First-principles data

At the PBE level, ScGa2BAs4 (Pm) shows a volumetric mass density of 4.606 g/cm³, a nearest-neighbor distance averaged over all atoms of 2.317 angstrom, an a-axis lattice constant of 6.635 angstrom, a lattice parameter b of 3.874 angstrom, a c-axis lattice parameter of 6.943 angstrom and a cell angle beta (conventional cell) of 90.03 °.
According to PBE, GaB₅P₆ (P31m, No. 157) has a volumetric mass density of 3.290 g/cm³, a nearest-neighbor distance averaged over all atoms of 2.007 angstrom, an a-axis lattice constant of 5.736 angstrom, a c-axis lattice parameter of 5.484 angstrom and a ⟨d⟩ from the B site to its 4 NNs of 1.996 angstrom.